Calculated properties

When rhombohedral InMnH3 in R3m is calculated with PBEsol, the density of states within about 0.2 eV of the Fermi level is 0.260 states/eV per atom, the spin polarisation near the Fermi level is -0.33 % and the largest spin moment on one atom is 1.053 μB.

We ran PBEsol on corundum-type In2O3 in R-3c (+3.6% biaxial strain in the (0001) plane) (remark: doubtful) and found that its hole mass (harmonic mean over directions) is 2.414 m_e.

We ran PBE on a 2D form of MoSSe (+2% biaxial strain in its plane) and found that its energy relative to the unstrained cell is 11.11 meV/atom and its mean in-plane stress, positive in tension is 2.799 N/m.

In the lab, Pd3Fe (Pm-3m) shows an ordered moment of 3.1 μB (ordered, for Fe). We ran PBEsol on L12 Pd3Fe and found that its density of states within about 0.2 eV of the Fermi level is 0.851 states/eV per atom, its mean Fermi velocity is 3.052 10⁵ m/s, its spin polarisation near the Fermi level is -44.15 % and its largest spin moment on one atom is 3.311 μB.

We ran PET-OMat-S (machine-learned potential) on orthorhombic CaSrTi2O6 in Pmm2 (-1.5% biaxial strain in the (001) plane, other dimensions held) and found that its energy relative to the unstrained cell is 6.617 meV/atom and its mean in-plane stress, positive in tension is -5.966 GPa.

When tetragonal PtNi3AuZn3 in P-4m2 (-0.8% biaxial strain in the (100) plane) is calculated with PBE, the lattice constant c is 7.491 Å, the density is 11.91 g/cm³, the mean distance to the nearest neighbour is 2.636 Å, the shortest distance from Pt to its first shell of neighbours is 2.653 Å, the longest distance from Pt to its first shell of neighbours is 2.693 Å and the strain normal to the (100) plane is 1.041 %.

We ran PBEsol on monoclinic VPO5 in C2/m and found that its lattice constant a is 8.893 Å, its lattice constant b is 6.203 Å, its lattice constant c is 6.202 Å, its density is 3.249 g/cm³, its mean distance to the nearest neighbour is 1.551 Å and its β of the conventional cell is 104.7 °.

When trigonal LaScO3 in P3m1 is calculated with AM05, the formation energy is -3.3 eV/atom.

When triclinic AgAuMn2F6 in P-1 is calculated with r2SCAN, the largest spin moment on one atom is 4.610 μB.

When rhombohedral Ba2LaSbO6 in R-3 (+2.25% shear strain between [1-100] and [11-20]) is calculated with PBEsol, the mean electron effective mass is 0.59 m_e.

Experiment gives unstrained Sn (body-centred tetragonal, I41/amd) a = 5.832, c = 3.181 Å (298 K). Experiment gives unstrained Sn (β (white), I41/amd) a density of 7.31 g/cm³ (293 K). We ran PBEsol on white tin (Sn) (-1% biaxial strain in the (001) plane) and found that its lattice constant a is 5.770 Å, its lattice constant c is 3.182 Å, its density is 7.442 g/cm³, its mean distance to the nearest neighbour is 2.993 Å, its shortest distance from Sn to its first shell of neighbours is 2.993 Å and its longest distance from Sn to its first shell of neighbours is 3.182 Å.

When CuPt-ordered Ga2PAs is calculated with LDA, the volume is 21 Å³/atom.